First-principles data

formula & space group & functional & result \\
\hline
CaPd$_{4}$ & Imma & DFT-r2SCAN & interband ε2 (0.5 eV) 70; interband ε2 (0.75 eV) 50; interband ε2 (1 eV) 34; interband ε2 (1.25 eV) 22; interband ε2 (1.5 eV) 21; interband ε2 (2 eV) 18 \\
La$_{2}$CoCu & P4/mmm & DFT-r2SCAN & interband ε2 (3 eV) 14; interband ε2 (5 eV) 8.6 \\